Calculated properties

1. CoF6Fr2Na (C2/m, #12): HSE06 calculated minimum direct energy gap 3.97 eV, calculated band gap in the presence of spin-orbit coupling 3.89 eV
2. F3K3O4Ti (Cmcm, #63): HSE06 calculated minimum direct energy gap 4.61 eV, calculated band gap in the presence of spin-orbit coupling 4.61 eV
3. AgAs2Sr2 (C2/m, #12): HSE06 calculated minimum direct energy gap 0.58 eV, calculated band gap in the presence of spin-orbit coupling 0.18 eV, calculated direct gap Eg,dir with spin-orbit coupling included 0.59 eV
4. CeCl6LiSr (P-31c, #163): r2SCAN+U calculated minimum direct energy gap 2.15 eV
5. FeHfO6Ta (P42nm, #102): r2SCAN+U calculated minimum direct energy gap 2.63 eV, calculated band gap in the presence of spin-orbit coupling 2.57 eV
6. Cl6NiPu (C2/m, #12): HSE06 calculated minimum direct energy gap 2.50 eV
7. F5Rb2Sb (Cmcm, #63): r2SCAN calculated minimum direct energy gap 5.44 eV, calculated band gap in the presence of spin-orbit coupling 5.30 eV
8. LaO3Sb (R3m, #160): r2SCAN calculated minimum direct energy gap 4.00 eV, calculated band gap in the presence of spin-orbit coupling 3.95 eV
9. Ba3MgSb2O9 (P-3m1): HSE06 calculated minimum direct energy gap 2.54 eV, calculated band gap in the presence of spin-orbit coupling 2.43 eV, calculated direct gap Eg,dir with spin-orbit coupling included 2.50 eV
10. FFeO4Sr3 (I4/mcm, #140): HSE06 calculated minimum direct energy gap 4.48 eV
11. O6RuSrTa (P312, #149): HSE06 calculated minimum direct energy gap 2.91 eV
12. LaBiOSe2 (P4/nmm): GW (G0W0@r2SCAN) calculated minimum direct energy gap 1.18 eV, VBM quasiparticle weight Z 0.76, Z(CBM) 0.77, calculated band gap in the presence of spin-orbit coupling 0.64 eV, calculated direct gap Eg,dir with spin-orbit coupling included 0.64 eV